{"compound": "Co2Ti5", "space_group": "P-1", "system": "point defect Ta_Ti (12-fold site), 1 in 20", "method": "MS-B86bl", "N(E) within ~0.4 eV of E_F [states/eV per atom]": 0.952}